DFT results

According to r2SCAN+rVV10, Hg substituting for In in LiInPb2O6 [R3] (1 in 4) has a total spin moment m_s of the cell of 1 μB and a maximum spin magnetic moment on a single atom of 0.174 μB.

At the r²SCAN level, a neutral missing Au atom (v_Au) in Ba3Au [Cmcm, no. 63] (24-site supercell) shows a density of states within about 0.4 eV of the Fermi energy of 1.264 states/eV per atom.

At the r²SCAN level, μ-Ta6Ni7(10-11) (t_film = 8.2 Å) shows a density of states within about 0.2 eV of the Fermi energy of 1.006 states/eV per atom.

At the HSE03 level, Na3Li2RuO4 [C2, no. 5] shows a total magnetic moment per atom of 0.30 Bohr magnetons per atom.

At the HSE06 level, MnGaSn(001) [I4/mmm, no. 139] (t_film = 12.2 Å) shows a theoretical energy band gap of 0.00 eV.

At the LDA level, Mg2Pt(101) [I4/mcm, no. 140] (t_film = 14.7 Å) shows a workfunction of 4.04 eV.

According to HSEsol, Nb6CuPb [Pm-3] (remark: doubtful: it includes the strain energy of another functional's geometry) has a ΔE_mix vs. Pm-3n Nb3Cu and Pm-3n Nb3Pb of 64.29 meV per atom.

At the HSE06 level, TaNb2Mo2Si10(001) [Fmmm, no. 69] (t_film = 11.4 Å) (remark: doubtful: it includes the strain energy of another functional's geometry) shows a surface energy σ of 2.19 J m-2.

According to r2SCAN+SOC, BaCa4Se5 [C2/m] (remark: doubtful: it includes the strain energy of another functional's geometry) has a formation energy from the elements of -2.30 eV/atom.

At the PBEsol level, Ag8Al7Sn [C2/m, no. 12] (short dopant–dopant distance) shows a density of states within about 0.4 eV of the Fermi energy of 0.300 states/eV per atom.

At the PBE0 level, ordered AlAs0.25Sb0.75 [P3m1, no. 156] shows a theoretical largest energy gap near the Fermi level of 1.735 eV and a theoretical energy gap between occupied and unoccupied states of 1.735 eV.

According to LDA, neutral Ru on the Rh site (Ru_Rh) (site 2 of 2) in Ru2Rh3CoAl6 [I4/mmm, no. 139] (24-atom supercell, elemental reference states) (remark: doubtful: it includes the strain energy of another functional's geometry) has a defect formation energy of 0.87 eV.